First-principles data

Within rev-vdW-DF2, the dissociation of adsorbed Mo(OH) into adsorbed MoO and H on Mo(111) (remark: this method missed its lab check) is found to have a barrier height from the adsorbed reactant to the transition state of 1.02 eV.
the reaction RuCl2* → RuCl* + Cl* on Ru(0001) was studied in r²SCAN+rVV10//rev-vdW-DF2 (remark: the same calculation in rev-vdW-DF2 missed its lab check), where its barrier height from the adsorbed reactant to the transition state equals 0.32 eV.